{"compound": "W", "space_group": "Im-3m", "system": "dilute Ag solute", "method": "r2SCAN", "solution energy of Ag on the W site [eV]": 2.67, "W-site substitutional solution enthalpy of Ag at solute saturation [eV]": 2.67, "misfit volume of substitutional silver on the tungsten sublattice [Å^3]": 1.0}